Formula	Symmetry	Case	Functional	Remark	Result
SnPtCd	F-43m	-	MS-PBEl	-	N(E) within ~0.2 eV of E_F 0.394 states/eV per atom; mean Fermi speed 10.71 10⁵ m/s
ScGe	Cmcm	-	LAK	-	N(E) within ~0.2 eV of E_F 0.456 states/eV per atom; mean Fermi speed 5.013 10⁵ m/s
fcc Ru	-	-	r2SCAN-L	-	N(E) within ~0.2 eV of E_F 1.114 states/eV per atom; mean Fermi speed 6.700 10⁵ m/s; energy relative to hcp 109.9 meV atom⁻¹
Ru₃Ti	P6₃/mmc	-	HSE06	-	N(E) within ~0.2 eV of E_F 0.916 states/eV per atom
RuTi₂Si₂	P4/mbm	-	HSE06	-	N(E) within ~0.2 eV of E_F 0.375 states/eV per atom
AuCa₂B	R3m	using the Ca₂IrB cell parameters	rSCAN	-	N(E) within ~0.2 eV of E_F 0.694 states/eV per atom
SnNI	P4/nmm	on the lattice of CeNI	HSE06+D3(BJ)	-	N(E) within ~0.2 eV of E_F 0.306 states/eV per atom
Ni₃Rh₂	Immm	-1.5% (100) biaxial strain, out-of-plane dimension fixed	optB88-vdW	-	N(E) within ~0.2 eV of E_F 1.941 states/eV per atom; electron spin polarization in an energy window around E_F -0.50 %; highest spin magnetic moment among all atomic sites 0.223 Bohr magnetons
Ti2AgAl3	Cmmm	+0.75% biaxial strain in the (010) plane	r2SCAN	-	N(E) within ~0.2 eV of E_F 0.460 states/eV per atom; strain-induced change in total energy 1.193 meV atom⁻¹; average in-plane stress (tensile positive) 1.534 GPa
TaWMo2C4	Pmm2	-	HSE06	-	N(E) within ~0.2 eV of E_F 0.297 states/eV per atom
HgMn₂MgTe₄	Pm	-	PBEsol+SOC	not the ground state	N(E) within ~0.2 eV of E_F 0.050 states/eV per atom; highest spin magnetic moment among all atomic sites 4.296 Bohr magnetons; maximum absolute site-resolved orbital moment m_orb 0.027 Bohr magnetons
MoW₂Ta₃	Cmm2	-	r2SCAN+rVV10	-	N(E) within ~0.2 eV of E_F 0.695 states/eV per atom
AlZn₂AgCa	Imm2	using the SrAgZn₂Al cell parameters	vdW-DF3-opt2	-	N(E) within ~0.2 eV of E_F 0.512 states/eV per atom
MgSn₄S₅	R-3m	-	PBEsol	-	N(E) within ~0.2 eV of E_F 0.045 states/eV per atom; G_Hill 30.86 GPa; Young's modulus (Voigt–Reuss–Hill average) 79.63 GPa; elastic constant C11 97.57 GPa; elastic constant C12 36.66 GPa; elastic constant C13 51.88 GPa
MoW₂Ta	Immm	at p = 4 GPa	TM	-	N(E) within ~0.2 eV of E_F 0.381 states/eV per atom; mean Fermi speed 7.749 10⁵ m/s
VZrHf₂N₄	P3m1	-	HSE06	-	N(E) within ~0.2 eV of E_F 0.330 states/eV per atom
Rb2PdAuF6	Fm-3m	-	r2SCAN	doubtful: a missing or small moment may come from starting with too little spin, or none	N(E) within ~0.2 eV of E_F 0.309 states/eV per atom
Y₄NO₃	Pm-3m	-	TPSS	-	N(E) within ~0.2 eV of E_F 0.283 states/eV per atom
SrRhZnAl2	I4mm	-	SCAN	-	N(E) within ~0.2 eV of E_F 0.508 states/eV per atom
AgNb₈	I4/mmm	+1% (001) biaxial strain, out-of-plane dimension fixed	MVS	-	N(E) within ~0.2 eV of E_F 0.955 states/eV per atom
B2 AlNi	Pm-3m	-	LDA	-	N(E) within ~0.2 eV of E_F 0.397 states/eV per atom; mean Fermi speed 7.233 10⁵ m/s
MgNiO2	P4/mmm	-	PBEsol	-	N(E) within ~0.2 eV of E_F 0.420 states/eV per atom; mean Fermi speed 4.455 10⁵ m/s; highest spin magnetic moment among all atomic sites 0.072 Bohr magnetons
PdV	P4/mmm	-	WC+SOC	-	N(E) within ~0.2 eV of E_F 0.952 states/eV per atom; mean Fermi speed 3.817 10⁵ m/s
Ta2VC2Si	I4mm	-	r2SCAN+SOC	-	N(E) within ~0.2 eV of E_F 0.354 states/eV per atom